DFT results

crystal  space group  case  theory  remark  result
cubic Y$_2$O$_3$  -  interstitial H, net magnetization 1 μB (q = 0), 0 μB (q = -1), metastable geometry for q = 0  HISS  one charge is never the lowest (negative U); such values missed their lab check  spectral width of the emission at T = 0 K (e⁻ capture, initial q = 0) 0.62 eV
ordered Ga$_{0.125}$Al$_{0.875}$N  Cm, no. 8  interstitial Au, alloy with an ordered atomic arrangement  HSE06  this charge state isn't settled  r$_{min}$(Au–N), charge state q = +2 1.90 Å
InGaZnO$_4$ (amorphous, low density, 5.24 g/cm³)  -  O atom (neighbours Ga at 1.86 Å (which has 3 O), In at 2.12 Å (5 O), In at 2.19 Å (5 O); 3.13 Å from the defect) at an O vacancy (charge 0; the missing O was bonded to 1 In, 1 Ga and 2 Zn; nearest metals Ga at 1.5 Å, In at 1.9 Å, Zn at 2.4 Å, Zn at 2.5 Å and Zn at 3.6 Å), 1 eV smearing, energy calibration from the experimental ZnO peak position  r2SCAN with a full core hole  not checked against measurements; a learned potential made the glass  X-ray absorption cross-section σ at O K-edge peak 1 of 3 0.86 Mb; peak absorption cross section at the oxygen K edge (2nd peak out of 3) 0.65 Mb; peak absorption cross section σ$_{peak}$ at the oxygen K edge (3rd peak out of 3) 0.67 Mb
amorphous Y2Si2O7  -  one Kr atom, at one cell's lowest site, centred 2.43 Å from the nearest atom of the undisturbed glass, closest contact Kr to O 2.86 Å  r2SCAN on r2SCAN+rVV10 geometries  not checked against measurements; a learned potential made the glass; bonds of the glass change  dissolution energy (referenced to the free gas, negative if favorable) 1.21 eV
β-Ga$_2$O$_3$  -  Be–Ca defect pair (Be$_{\mathrm{Ga}}$–Ca$_{\mathrm{Ga}}$), charge -1, spin 1/2, on the Ga site with 4 O at a mean 1.84 Å and the Ga site with 6 O at a mean 2.00 Å, about C1 symmetry, nucleus: Ga with 6 O at 1.92 to 2.06 Å, 2.06 Å from the atom with the most spin  PBEsol on HSE06 geometries  the isotropic part lacks core polarization  A$_{iso}$(⁶⁹Ga) -46.3 MHz; axial hyperfine coupling constant b of ⁶⁹Ga (with A∥ = a + 2b) 0.49 MHz
dissociation of SiH$_3$Cl* into SiH$_2$Cl* and H* on the Si-terminated (112) surface of tetragonal WSi$_2$ precovered with 14.5 Si/nm²  -  surface cell area 1.24 nm²  RPBE//rev-vdW-DF2  the surface itself rearranges; the layer rearranges into a lower form than its reference; an adsorbed state may be short-lived; the search may have missed a lower arrangement of the layer  E$_a$ from the adsorbed reactant 0.38 eV
bixbyite In2O3  Ia-3  Mg on In's site next to Mo on In's site, charge +1, spin 1/2, on the In site with 6 O at a mean 2.18 Å and the In site with 6 O at a mean 2.19 Å, about C1 symmetry, nucleus: In with 6 O at 2.10 to 2.39 Å, 3.39 Å from the atom with the most spin  HSE06  rough, as it's sensitive to the k-mesh; the isotropic part lacks core polarization  Fermi contact hyperfine parameter a of ¹¹⁵In 57.7 MHz; ¹¹⁵In anisotropic HF coupling A$_{aniso}$ (A∥ = A$_{iso}$ + 2A_aniso) 0.89 MHz
monolayer WSe2  -  etch step ClF3(g) → ClF2 (near the surface, with no covalent bond to it) + F (on 1 Se), where the ClF2 is held as an anion (ClF3 breaking its Cl-F bond), 1.51 nm² surface cell  transition-state theory on rev-vdW-DF2//r2SCAN+rVV10  not checked against measurements  log10 reaction rate (s⁻¹ per free site, from gas, 1 Torr, 600 °C) 4.5; log10(k/s⁻¹) for barrier crossing from the adsorbed state at 25 °C 11.0; log10(k/s⁻¹) for barrier crossing from the adsorbed state at 250 °C 11.7; log10(k/s⁻¹) for barrier crossing from the adsorbed state at 600 °C 12.1